rhombohedral Y₂Co₃Ni(011̄2) surface (space group No. 166), outermost layer a half layer of Y, subsurface CoNi by r2SCAN → work function 3.18 eV
tetragonal La₂Ni₅C₃(001) surface (space group No. 127), outermost layer Ni₄C₃, subsurface La₂Ni by r2SCAN → work function 4.96 eV
Ho6Co2Al (space group Immm), (011) surface, ending in Al over Ho by r2SCAN → work function 3.42 eV
orthorhombic Cu₇Ag(110) surface (space group No. 65), outermost layer a half layer of Ag, subsurface Cu by r2SCAN → work function 4.20 eV